Relaxed structures from a DFT study of these cases:
- N on Si's site with added H near the interface of SiO2 on Si(001) (model 2)
- N on Si's site near the interface of SiO2 on Si(001) (model 2)

They can include metastable forms and reference structures, such as a clean host or a free molecule. Learned potentials proposed many of the starting structures, and made any amorphous part.

A periodic cell (H7NO84Si166, charge -2), relaxed in r2SCAN:
258
Lattice="12.1738 0 0 0 12.1738 0 0.0833 -0.0539 29.9199" pbc="T T T"
H 12.12 8.179 0.05
Si 9.064 6.944 0.186
Si 7.017 10.746 0.537
O 7.85 7.928 0.65
Si 4.115 5.248 0.664
Si 0.937 0.404 0.818
O 8.61 5.568 0.911
H 3.529 1.232 1.116
Si 10.065 3.002 1.086
O 3.879 6.801 1.051
Si 11.161 7.747 1.082
O 2.047 11.416 1.139
Si 4.914 1.762 1.221
Si 0.03 4.089 1.213
Si 10.908 11.638 1.251
Si 7.319 8.833 1.934
O 2.995 9.093 1.878
Si 6.149 0.05 2.212
Si 8.739 4.585 2.221
Si 1.14 2.327 2.299
Si 4.741 3.758 2.372
Si 3.549 7.643 2.413
Si 9.928 1.143 2.481
Si 12.058 6.059 2.457
Si 10.995 9.646 2.457
Si 2.518 10.555 2.452
Si 6.748 4.261 3.534
Si 5.596 7.986 3.506
Si 7.938 0.646 3.637
Si 9.037 9.172 3.616
Si 4.361 11.482 3.616
Si 2.966 2.992 3.684
Si 1.804 6.661 3.698
Si 10.279 5.441 3.816
Si 0.643 10.206 3.823
Si 11.655 1.798 3.877
Si 6.139 6.111 4.901
Si 3.693 1.147 4.979
Si 7.32 2.462 4.992
Si 9.646 7.33 5.042
Si 4.952 9.698 5.019
Si 8.503 10.974 5.019
Si 2.4 4.825 5.055
Si 0.063 12.088 5.129
Si 10.98 3.64 5.161
Si 1.233 8.412 5.165
Si 4.303 5.457 6.317
Si 1.914 0.534 6.42
Si 5.504 1.805 6.358
Si 9.123 3.011 6.433
Si 7.868 6.683 6.41
Si 11.513 7.858 6.429
Si 3.117 9.066 6.406
Si 6.721 10.332 6.413
Si 10.352 11.511 6.405
Si 0.629 4.247 6.491
Si 4.9 3.633 7.725
Si 6.113 12.155 7.749
Si 9.756 1.163 7.764
Si 1.274 2.37 7.769
Si 8.512 4.852 7.772
Si 12.159 6.067 7.824
Si 3.699 7.249 7.759
Si 7.299 8.505 7.786
Si 10.952 9.693 7.781
Si 2.499 10.887 7.782
Si 7.944 0.542 9.121
Si 11.613 1.739 9.111
Si 3.09 3.003 9.124
Si 6.705 4.222 9.14
Si 1.853 6.685 9.135
Si 9.136 9.087 9.145
Si 0.635 10.282 9.118
Si 4.312 11.527 9.133
Si 10.334 5.436 9.158
Si 5.487 7.886 9.154
Si 10.981 3.567 10.444
Si 3.682 1.157 10.497
Si 7.315 2.35 10.466
Si 2.476 4.843 10.466
Si 6.125 6.069 10.505
Si 9.762 7.285 10.517
Si 1.254 8.5 10.534
Si 4.891 9.72 10.525
Si 8.543 10.906 10.518
Si 12.197 12.08 10.502
Si 9.169 2.912 11.789
Si 0.628 4.22 11.78
Si 4.298 5.453 11.848
Si 1.861 0.489 11.857
Si 5.509 1.738 11.861
Si 7.947 6.696 11.879
Si 11.584 7.892 11.895
Si 3.073 9.134 11.912
Si 6.72 10.32 11.886
Si 10.379 11.466 11.899
Si 1.232 2.366 13.077
Si 8.595 4.771 13.065
Si 9.72 1.111 13.233
Si 4.934 3.598 13.16
Si 0.04 6.029 13.172
Si 3.724 7.292 13.216
Si 7.361 8.546 13.278
Si 6.039 12.088 13.293
Si 11.004 9.686 13.355
Si 2.441 10.901 13.378
Si 3.062 2.934 14.397
Si 6.826 4.205 14.449
Si 11.617 1.762 14.46
Si 10.357 5.369 14.471
Si 1.868 6.673 14.496
Si 7.865 0.518 14.631
Si 5.551 7.889 14.61
Si 9.16 9.135 14.743
Si 0.621 10.285 14.812
Si 4.275 11.449 14.787
Si 2.633 4.81 15.67
Si 11.067 3.569 15.828
Si 6.475 6.077 15.805
Si 3.636 1.262 15.936
Si 7.381 2.445 15.904
Si 9.491 7.059 15.87
Si 12.193 0.118 16.022
Si 1.196 8.31 16.082
Si 4.822 9.513 16.178
Si 8.489 10.987 16.175
O 7.981 6.561 16.42
Si 0.752 4.395 17.031
Si 4.541 5.327 16.994
Si 10.12 0.299 17.211
Si 5.394 2.274 17.173
Si 9.377 2.62 17.194
Si 11.522 7.213 17.184
Si 1.802 0.917 17.381
Si 3.223 8.129 17.491
O 5.021 3.816 17.577
O 0.053 5.796 17.575
Si 6.661 10.132 17.559
N 3.817 6.618 17.759
H 2.195 11.878 18.154
O 5.744 1.248 18.417
Si 1.553 2.976 18.705
O 9.181 3.363 18.678
O 11.214 7.843 18.651
O 2.88 8.822 18.952
O 10.073 10.164 19.024
Si 5.888 11.888 18.952
Si 10.52 11.682 19.349
O 2.857 3.402 19.442
Si 7.129 8.523 19.428
O 6.203 7.188 19.509
O 8.704 8.041 19.531
Si 10.193 8.661 19.568
O 4.466 11.464 19.616
O 0.221 2.801 19.689
H 4.013 4.394 19.817
O 12.061 11.749 19.883
O 4.851 4.891 20.096
O 6.993 11.829 20.148
Si 8.883 3.254 20.271
O 7.876 2.027 20.536
Si 2.9 8.438 20.523
O 9.596 0.032 20.586
Si 5.25 6.346 20.561
H 6.835 9.317 20.645
O 2.305 0.094 20.87
O 8.188 4.558 20.942
Si 8.088 0.492 20.97
O 3.985 7.315 20.955
O 1.393 8.048 20.99
O 10.903 8.75 21.017
Si 3.637 11.342 20.987
O 10.232 2.938 21.104
Si 0.729 -0.009 21.208
Si 11.836 2.763 21.184
O 3.262 9.811 21.309
Si 12.142 7.988 21.73
O 0.121 1.349 21.84
O 11.685 6.441 21.785
O 6.23 6.057 21.886
O 0.161 3.914 22.199
Si 7.252 4.86 22.245
O 4.575 11.815 22.221
O 0.623 11.008 22.317
H 7.907 0.297 22.413
O 6.54 3.468 22.74
Si 11.992 5.318 22.884
O 12.218 8.662 23.221
O 8.186 5.271 23.538
Si 12.185 10.242 23.572
O 1.109 5.814 23.711
Si 4.574 0.066 23.764
O 4.913 1.636 23.803
O 10.68 10.804 23.801
O 10.779 5.292 23.944
Si 6.082 2.697 24.08
O 3.116 11.933 24.408
Si 9.375 4.829 24.543
O 5.677 11.451 24.641
O 9.498 3.217 24.716
O 7.291 1.888 24.824
O 8.175 10.675 24.78
O 0.928 10.522 24.894
O 3.203 5.237 25.02
O 5.568 6.399 24.965
O 6.283 8.923 24.952
Si 9.694 11.139 25.028
O 5.483 3.792 25.103
O 9.627 0.578 25.242
Si 1.615 5.419 25.169
Si 6.692 10.434 25.344
Si 8.793 1.958 25.429
Si 4.713 5.135 25.498
Si 2.364 10.999 25.479
O 0.947 3.99 25.602
Si 6.022 7.644 25.882
O 3.289 9.728 25.875
O 9.174 5.511 26.015
O 1.25 6.631 26.193
O 10.277 10.217 26.227
O 2.897 2.451 26.535
O 7.36 7.29 26.72
O 0.438 1.57 26.823
Si 1.367 2.923 26.751
O 4.841 7.944 26.948
O 2.144 11.772 26.884
O 8.743 2.261 27.02
O 6.646 10.56 26.982
H 3.622 2.68 27.126
O 4.696 5.186 27.122
Si 8.263 6.053 27.233
Si 3.704 9.028 27.282
O 11.994 8.514 27.489
Si 1.071 7.444 27.58
Si 11.11 9.892 27.56
Si 0.895 0.243 27.669
O 7.286 4.842 27.72
O 2.4 8.319 27.924
O 11.997 11.221 27.852
O 5.427 2.933 28.068
O 1.156 3.706 28.135
Si 5.759 4.529 28.132
O 5.493 0.314 28.271
O 4.384 10.089 28.319
Si 5.811 10.885 28.358
O 9.264 0.164 28.489
Si 8.864 1.735 28.525
O 9.14 6.592 28.496
O 0.917 6.289 28.729
O 9.99 9.796 28.755
Si 5.856 1.697 29.04
O 1.27 0.746 29.168
O 7.45 1.842 29.297
Si 1.313 4.796 29.293
O 9.879 2.647 29.393
O 5.498 5.126 29.604
Si 9.379 11.104 29.578
O 2.884 4.731 29.751

A periodic cell (H7NO84Si166, charge -1, net moment 1 μB), relaxed in r2SCAN:
258
Lattice="12.1738 0 0 0 12.1738 0 0.0833 -0.0539 29.9199" pbc="T T T"
H 12.128 8.183 0.057
Si 9.065 6.946 0.188
Si 7.018 10.749 0.539
Si 4.119 5.253 0.668
O 7.854 7.931 0.654
Si 0.939 0.404 0.82
O 8.611 5.572 0.919
H 3.532 1.234 1.127
Si 10.066 3.004 1.086
O 3.89 6.806 1.058
Si 11.164 7.749 1.083
O 2.051 11.419 1.145
Si 4.917 1.765 1.224
Si 0.032 4.09 1.215
Si 10.91 11.639 1.254
Si 7.323 8.837 1.936
O 3 9.096 1.887
Si 6.153 0.053 2.215
Si 8.742 4.587 2.224
Si 1.142 2.329 2.3
Si 4.745 3.761 2.374
Si 3.554 7.646 2.418
Si 9.931 1.146 2.483
Si 12.061 6.061 2.458
Si 10.999 9.648 2.46
Si 2.522 10.559 2.457
Si 6.752 4.263 3.537
Si 5.602 7.99 3.511
Si 7.942 0.648 3.639
Si 9.042 9.174 3.619
Si 4.366 11.486 3.619
Si 2.969 2.995 3.685
Si 1.807 6.663 3.7
Si 10.284 5.444 3.819
Si 0.646 10.208 3.826
Si 11.659 1.8 3.879
Si 6.144 6.114 4.903
Si 3.696 1.15 4.981
Si 7.324 2.464 4.995
Si 9.652 7.333 5.046
Si 4.957 9.701 5.023
Si 8.508 10.976 5.021
Si 2.405 4.827 5.056
Si 0.066 12.091 5.131
Si 10.985 3.642 5.163
Si 1.237 8.415 5.168
Si 4.308 5.459 6.317
Si 1.918 0.537 6.421
Si 5.508 1.807 6.359
Si 9.128 3.012 6.434
Si 7.873 6.684 6.412
Si 11.519 7.863 6.433
Si 3.122 9.07 6.408
Si 6.726 10.335 6.415
Si 10.356 11.515 6.408
Si 0.634 4.25 6.491
Si 4.906 3.636 7.725
Si 9.759 1.165 7.768
Si 1.279 2.373 7.77
Si 8.518 4.853 7.773
Si 12.165 6.069 7.825
Si 3.704 7.251 7.758
Si 7.305 8.507 7.786
Si 10.959 9.699 7.787
Si 2.504 10.892 7.783
Si 6.118 12.158 7.751
Si 7.947 0.545 9.124
Si 11.618 1.742 9.112
Si 3.096 3.006 9.123
Si 6.712 4.222 9.139
Si 1.858 6.686 9.134
Si 9.14 9.09 9.146
Si 0.644 10.29 9.124
Si 4.317 11.531 9.134
Si 10.341 5.437 9.16
Si 5.492 7.888 9.152
Si 10.987 3.569 10.445
Si 3.689 1.164 10.497
Si 7.319 2.353 10.471
Si 2.481 4.845 10.465
Si 6.132 6.07 10.5
Si 9.767 7.287 10.515
Si 1.258 8.501 10.531
Si 4.896 9.721 10.521
Si 8.549 10.908 10.521
Si 0.032 12.091 10.51
Si 9.176 2.91 11.79
Si 0.636 4.219 11.781
Si 4.306 5.451 11.841
Si 1.872 0.504 11.864
Si 5.513 1.74 11.866
Si 7.952 6.697 11.877
Si 11.588 7.898 11.893
Si 3.076 9.138 11.905
Si 6.722 10.321 11.884
Si 10.387 11.471 11.9
Si 1.239 2.38 13.099
Si 8.605 4.776 13.06
Si 9.732 1.113 13.236
Si 4.939 3.604 13.166
Si 12.208 6.027 13.164
Si 3.733 7.293 13.2
Si 7.375 8.55 13.275
Si 6.048 12.087 13.292
Si 11.007 9.687 13.354
Si 2.444 10.904 13.368
Si 3.08 2.937 14.427
Si 6.845 4.185 14.448
Si 11.623 1.763 14.474
Si 10.362 5.368 14.475
Si 1.873 6.68 14.472
Si 7.878 0.509 14.627
Si 5.55 7.9 14.6
Si 9.164 9.141 14.746
Si 0.623 10.306 14.804
Si 4.273 11.452 14.775
Si 2.558 4.819 15.68
Si 11.051 3.567 15.837
Si 6.505 6.088 15.753
Si 3.631 1.242 15.947
Si 7.397 2.428 15.903
Si 9.498 7.064 15.862
Si 12.191 0.12 16.041
Si 1.184 8.309 16.036
Si 4.851 9.53 16.168
Si 8.495 10.989 16.181
O 7.982 6.561 16.412
Si 4.567 5.293 16.954
Si 0.712 4.395 17.068
Si 10.121 0.288 17.236
Si 5.408 2.234 17.153
Si 9.377 2.61 17.212
Si 11.524 7.227 17.187
Si 1.799 0.914 17.399
Si 3.205 8.177 17.436
O 5.016 3.792 17.51
O 12.212 5.811 17.61
N 3.796 6.62 17.59
Si 6.674 10.141 17.575
H 2.189 11.879 18.176
O 5.755 1.247 18.421
O 11.238 7.928 18.618
Si 1.554 2.973 18.722
O 9.178 3.368 18.683
O 2.884 8.775 18.93
Si 5.89 11.89 18.971
O 9.986 10.174 19.089
O 2.874 3.427 19.412
Si 7.152 8.522 19.422
Si 10.495 11.68 19.385
O 6.164 7.231 19.492
O 8.71 7.982 19.476
Si 10.177 8.658 19.57
O 4.46 11.47 19.613
O 0.244 2.791 19.72
H 4.017 4.404 19.773
O 4.863 4.941 19.945
O 12.043 11.722 19.896
O 6.991 11.833 20.167
Si 8.88 3.259 20.28
O 7.862 2.039 20.534
Si 5.245 6.35 20.547
Si 2.883 8.423 20.516
O 9.589 0.065 20.616
H 6.921 9.314 20.652
O 2.291 0.08 20.863
O 8.186 4.564 20.946
O 3.955 7.284 20.94
Si 8.075 0.511 20.993
O 1.371 8.053 20.966
O 10.878 8.712 21.02
Si 3.628 11.338 20.988
O 10.233 2.939 21.101
Si 0.717 -0.032 21.221
Si 11.833 2.748 21.21
O 3.263 9.797 21.279
Si 12.131 7.967 21.731
O 0.104 1.324 21.85
O 11.699 6.414 21.773
O 6.205 6.033 21.865
O 0.16 3.892 22.227
O 4.563 11.802 22.221
Si 7.245 4.852 22.251
O 0.625 10.982 22.321
H 7.883 0.326 22.436
O 6.53 3.461 22.737
Si 11.989 5.306 22.896
O 12.209 8.643 23.218
O 8.17 5.276 23.539
Si 12.181 10.223 23.581
O 1.1 5.813 23.72
Si 4.568 0.057 23.768
O 4.908 1.627 23.793
O 10.678 10.792 23.802
O 10.761 5.295 23.935
Si 6.073 2.691 24.083
O 3.108 11.923 24.406
Si 9.362 4.83 24.545
O 5.675 11.445 24.637
O 9.484 3.218 24.709
O 7.284 1.884 24.824
O 8.172 10.671 24.78
O 0.927 10.501 24.898
O 3.198 5.239 25.02
O 5.565 6.395 24.968
O 6.278 8.918 24.955
Si 9.69 11.136 25.03
O 5.472 3.789 25.098
O 9.623 0.577 25.232
Si 1.611 5.421 25.18
Si 6.689 10.429 25.347
Si 8.788 1.956 25.428
Si 4.707 5.132 25.502
Si 2.361 10.991 25.484
O 0.939 3.993 25.609
Si 6.017 7.64 25.887
O 3.291 9.725 25.882
O 9.168 5.511 26.015
O 1.248 6.635 26.198
O 10.276 10.22 26.231
O 2.894 2.455 26.521
O 7.356 7.289 26.724
O 0.434 1.572 26.829
Si 1.366 2.922 26.754
O 2.137 11.772 26.883
O 8.745 2.258 27.018
O 4.836 7.939 26.953
O 6.642 10.56 26.983
H 3.616 2.663 27.124
O 4.693 5.182 27.125
Si 8.258 6.052 27.238
Si 3.703 9.024 27.29
O 11.991 8.516 27.494
Si 1.068 7.446 27.586
Si 11.107 9.893 27.565
Si 0.892 0.243 27.673
O 7.284 4.838 27.72
O 2.397 8.32 27.932
O 11.994 11.222 27.859
O 5.424 2.931 28.07
O 1.169 3.704 28.141
Si 5.756 4.526 28.134
O 5.49 0.313 28.276
O 4.384 10.085 28.326
Si 5.808 10.884 28.361
O 9.266 0.165 28.492
Si 8.864 1.736 28.525
O 9.138 6.59 28.499
O 0.912 6.288 28.733
O 9.987 9.797 28.76
Si 5.856 1.696 29.041
O 1.273 0.745 29.171
O 7.45 1.842 29.298
Si 1.316 4.798 29.296
O 9.878 2.649 29.395
O 5.499 5.126 29.606
Si 9.379 11.106 29.58
O 2.883 4.74 29.763

A periodic cell (H7NO84Si166), relaxed in r2SCAN:
258
Lattice="12.1738 0 0 0 12.1738 0 0.0833 -0.0539 29.9199" pbc="T T T"
H 12.124 8.195 0.049
Si 9.044 6.936 0.154
Si 7.005 10.752 0.545
O 7.847 7.93 0.642
Si 4.121 5.271 0.663
Si 0.934 0.404 0.829
O 8.606 5.569 0.906
H 3.533 1.239 1.146
Si 10.057 3.002 1.077
O 3.94 6.828 1.061
Si 11.153 7.742 1.061
O 2.051 11.421 1.146
Si 4.918 1.773 1.226
Si 0.024 4.078 1.207
Si 10.901 11.637 1.249
Si 7.326 8.831 1.933
O 3.014 9.1 1.891
Si 6.154 0.06 2.22
Si 8.744 4.59 2.217
Si 1.146 2.329 2.303
Si 4.752 3.772 2.369
Si 12.061 6.058 2.443
Si 3.571 7.652 2.422
Si 10.998 9.64 2.449
Si 9.934 1.146 2.484
Si 2.527 10.561 2.457
Si 6.76 4.261 3.54
Si 5.614 7.989 3.522
Si 7.95 0.643 3.644
Si 9.049 9.165 3.618
Si 4.372 11.486 3.624
Si 2.98 2.996 3.684
Si 1.815 6.656 3.688
Si 10.292 5.439 3.815
Si 0.649 10.2 3.82
Si 11.665 1.795 3.882
Si 6.159 6.109 4.911
Si 3.711 1.151 4.985
Si 7.339 2.459 5
Si 9.666 7.326 5.049
Si 4.973 9.703 5.029
Si 8.523 10.968 5.024
Si 2.416 4.825 5.057
Si 0.079 12.083 5.132
Si 10.997 3.638 5.166
Si 1.251 8.407 5.162
Si 4.323 5.45 6.322
Si 1.935 0.527 6.425
Si 5.528 1.796 6.368
Si 9.147 2.999 6.443
Si 7.893 6.671 6.42
Si 11.538 7.853 6.437
Si 3.137 9.06 6.409
Si 6.747 10.325 6.422
Si 10.375 11.501 6.413
Si 0.65 4.24 6.497
Si 4.926 3.625 7.733
Si 9.784 1.149 7.779
Si 1.3 2.361 7.779
Si 8.541 4.839 7.783
Si 12.186 6.06 7.832
Si 3.725 7.243 7.764
Si 7.329 8.495 7.794
Si 10.985 9.687 7.797
Si 2.527 10.881 7.79
Si 6.146 12.145 7.762
Si 7.979 0.521 9.143
Si 11.646 1.719 9.127
Si 3.12 2.988 9.133
Si 1.883 6.674 9.142
Si 0.672 10.277 9.138
Si 4.347 11.508 9.142
Si 6.736 4.202 9.15
Si 10.366 5.422 9.169
Si 5.519 7.871 9.161
Si 9.167 9.071 9.156
Si 3.719 1.138 10.505
Si 7.348 2.332 10.484
Si 11.018 3.551 10.451
Si 2.513 4.834 10.472
Si 6.167 6.054 10.51
Si 9.796 7.27 10.528
Si 1.292 8.488 10.547
Si 4.934 9.701 10.539
Si 8.585 10.88 10.545
Si 0.065 12.069 10.538
Si 9.209 2.893 11.797
Si 0.671 4.197 11.784
Si 1.919 0.472 11.889
Si 5.542 1.706 11.878
Si 4.344 5.433 11.852
Si 7.985 6.678 11.895
Si 11.621 7.88 11.903
Si 3.119 9.11 11.926
Si 6.76 10.287 11.914
Si 10.424 11.434 11.935
Si 1.293 2.362 13.101
Si 8.646 4.755 13.073
Si 9.755 1.093 13.241
Si 4.976 3.578 13.168
Si 0.077 6.009 13.162
Si 3.793 7.271 13.227
Si 7.419 8.519 13.318
Si 6.078 12.055 13.318
Si 11.048 9.642 13.403
Si 2.493 10.863 13.407
Si 11.672 1.718 14.446
Si 3.127 2.921 14.443
Si 6.874 4.175 14.45
Si 10.407 5.367 14.476
Si 1.926 6.631 14.467
Si 7.898 0.508 14.646
Si 5.611 7.854 14.659
Si 9.201 9.11 14.808
Si 4.325 11.393 14.83
Si 0.691 10.223 14.851
Si 2.653 4.811 15.713
Si 11.109 3.535 15.781
Si 6.552 6.03 15.816
Si 7.421 2.437 15.925
Si 9.551 7.023 15.926
Si 12.208 0.063 16.015
Si 3.681 1.216 15.959
Si 1.295 8.193 16.104
Si 8.532 11.008 16.203
Si 4.948 9.472 16.274
O 8.042 6.486 16.459
Si 0.769 4.314 17.03
Si 4.633 5.231 16.992
Si 10.158 0.308 17.219
Si 5.436 2.228 17.189
Si 9.44 2.624 17.17
Si 11.616 7.122 17.241
Si 1.829 0.783 17.37
Si 3.329 8.117 17.55
O 4.953 3.746 17.725
O 0.102 5.686 17.655
Si 6.743 10.237 17.668
N 4.042 6.494 18.058
H 2.212 11.766 18.173
O 5.7 1.291 18.501
Si 1.475 2.785 18.645
O 9.3 3.429 18.622
O 11.417 7.789 18.706
O 5.29 6.656 18.884
O 10.263 10.119 18.902
H 3.627 3.391 19.027
O 2.939 8.75 19.003
Si 5.833 11.937 19.053
Si 10.536 11.657 19.335
O 8.848 7.992 19.358
O 2.804 3.197 19.499
Si 10.334 8.636 19.517
Si 7.546 8.976 19.632
O 4.38 11.483 19.619
O 0.283 2.741 19.754
O 12.046 11.812 19.927
Si 8.935 3.248 20.192
O 7.933 2.005 20.336
O 6.81 11.926 20.347
Si 5.393 6.936 20.526
O 6.416 8.19 20.503
O 9.505 12.077 20.518
Si 2.837 8.475 20.601
H 8.074 9.962 20.577
O 2.267 0.15 20.915
O 8.189 4.518 20.86
Si 8.076 0.528 20.968
O 1.345 8.067 21.021
O 10.899 8.796 21.016
Si 3.59 11.387 21.025
O 10.24 2.899 21.073
O 3.918 7.342 21.05
Si 11.834 2.752 21.238
Si 0.697 0.005 21.277
O 3.186 9.86 21.332
O 6.039 5.79 21.496
O 11.636 6.464 21.76
Si 12.094 8.008 21.774
O 0.091 1.355 21.931
Si 7.171 4.773 22.105
O 0.131 3.95 22.193
O 4.549 11.822 22.24
O 0.596 10.991 22.34
H 8.009 0.502 22.431
O 6.487 3.383 22.629
Si 11.901 5.345 22.881
O 12.158 8.671 23.259
O 8.021 5.294 23.41
Si 12.13 10.256 23.611
O 0.977 5.859 23.744
Si 4.522 0.076 23.79
O 4.825 1.654 23.792
O 10.614 5.308 23.835
O 10.627 10.83 23.795
Si 6.014 2.699 24.033
O 3.057 11.921 24.397
Si 9.211 4.866 24.455
O 9.345 3.259 24.642
O 5.632 11.49 24.674
O 7.198 1.898 24.818
O 8.123 10.687 24.784
O 5.481 6.451 24.935
O 0.869 10.542 24.926
O 5.443 3.867 24.974
O 3.128 5.261 24.959
O 6.203 8.955 24.96
Si 9.637 11.17 25.026
O 9.556 0.616 25.194
Si 1.547 5.451 25.18
Si 8.711 1.986 25.404
Si 4.639 5.165 25.447
Si 6.643 10.454 25.366
Si 2.313 11.017 25.502
O 0.868 4.027 25.612
O 9.03 5.57 25.911
Si 5.935 7.673 25.887
O 3.227 9.744 25.906
O 1.228 6.669 26.203
O 10.242 10.267 26.226
O 2.863 2.513 26.398
Si 1.341 2.945 26.731
O 7.266 7.316 26.733
O 0.4 1.603 26.846
O 2.114 11.822 26.888
O 8.722 2.285 26.995
O 4.754 7.943 26.956
O 6.611 10.565 27
H 3.569 2.561 27.052
O 4.634 5.166 27.068
Si 8.177 6.069 27.199
Si 3.642 9.043 27.316
O 11.942 8.531 27.481
Si 1.021 7.465 27.597
Si 11.073 9.918 27.557
Si 0.859 0.271 27.684
O 7.221 4.832 27.657
O 11.971 11.239 27.855
O 5.369 2.92 28.036
O 2.336 8.349 27.967
O 1.228 3.711 28.133
Si 5.697 4.517 28.084
O 5.457 0.314 28.283
O 4.348 10.094 28.341
Si 5.776 10.887 28.379
O 9.237 0.185 28.483
Si 8.839 1.759 28.506
O 9.08 6.572 28.461
O 0.861 6.286 28.721
O 9.954 9.817 28.749
Si 5.825 1.707 29.029
O 1.252 0.76 29.18
O 7.42 1.872 29.265
Si 1.301 4.808 29.294
O 9.855 2.66 29.384
O 5.463 5.122 29.557
Si 9.355 11.127 29.575
O 2.853 4.791 29.799
